DFT results

With DFT (PBE), we obtain for the point defect S_As (3-fold site) in a sheet of As2Te3 (8.33% S substitution) a WF of 4.66 eV.